Simulation summary

bond-breaking step HCOOH* → HCOO* + H* on fluorine-precovered molybdenum (110), 7.1 F nm⁻², A = 1.12 nm² | harmonic transition-state theory on RPBE//rev-vdW-DF2 (remark: the layer rearranges into a higher form than its reference, and a lower one may exist; any barrier to entering the layer is left out; further bonds break past the saddle) | log10 of the reactive sticking coefficient at 300 °C, neglecting site blocking by the layer -10.6
bond-breaking step RuO$_3$* → RuO$_2$* + O* on iodine-precovered ruthenium (0001), 5.9 I nm⁻², A = 1.02 nm² | harmonic transition-state theory on rev-vdW-DF2 (remark: this method missed its lab check on clean surfaces' barriers; the saddle has no imaginary mode on a rigid slab; any barrier to entering the layer is left out) | log10 of the reactive sticking coefficient at 300 °C, neglecting site blocking by the layer 0.0